According to HSE06 (relaxed in HSE06), interstitial Cl in non-crystalline In-Zn oxide of metal ratio In:Zn = 1:1 (site that at charge -1 holds Cl as chloride bridging one Zn cation at 2.56 Å and two In cations at 2.62 and 2.80 Å, Fermi energy at the conduction band bottom, half of one Cl2 molecule as reference) (remark: a learned potential made the glass; not checked against measurements; one site in one model; includes a lasting rearrangement of the glass) has an E_form, charge state -1 of -0.20 eV. According to hybrid DFT (HSE06), a substitutional palladium atom (Pd_Si) in silicon (charge +1, spin 1/2, about C3v symmetry, nucleus: Si with 3 Si at 2.34 Å and 1 Pd at 2.40 Å, with the most spin) (remark: the isotropic part lacks core polarization) has a smallest-magnitude principal value of the ²⁹Si hyperfine tensor of -64.0 MHz, a median-magnitude eigenvalue of A(²⁹Si) of -64.0 MHz and a largest-magnitude principal value of the ²⁹Si hyperfine tensor of -175 MHz. At the DFT (PBEsol) level, Ru(0001) with a 0.25 ML sulfur adlayer (remark: the added element's arrangement is assumed) shows a vacuum work function of 5.17 eV. At the HSE06 ΔSCF level, an O atom (bonded to 2 Si at 1.59 Å with an angle of 174°; 3.2 Å from the defect's centre; 2.2 Å into the amorphous SiO2 from the interface) at a Si dangling bond (backed by three C) with added F (charge 0; 0.2 Å into the 4H-SiC from the interface) in a stack of SiO2/4H-SiC(11-20) stack (remark: atoms' shifts narrowly missed their lab check; one small model of the interface) shows an O 1s core-level shift (CLS) referenced to the same atom in the defect-free cell of -0.15 eV.